Calculated properties

Ba2YAlTe5 (Cmc21)
functional: r2SCAN+rVV10
bulk modulus: 33 GPa

intermetallic Ti₂PdPt₂ (No. 127)
functional: r2SCAN
bulk modulus: 193 GPa